Crystal  Space group  Functional  Energy of mixing from Y2InN and Y2CrN in the R-3m structure [meV/atom]  Poisson's ratio (Hill average)  Longitudinal speed of sound in a polycrystal [km/s]  Transverse speed of sound in a polycrystal [km/s]  Elastic Debye temperature [K]
yttrium chromium indium nitride (Y6CrIn2N3)  C2/m, monoclinic  PBEsol  -7.114  0.282  4.841  2.665  325.1